CoNi$_4$ in I4/m (transition: Curie) was studied in r2SCAN meta-GGA, where its magnetic disordering energy equals 411 meV per spin, its fraction of the local moment magnitude retained in the spin-disordered state equals 103 % and its pressure change ΔP induced by magnetic disorder equals 0.6 GPa.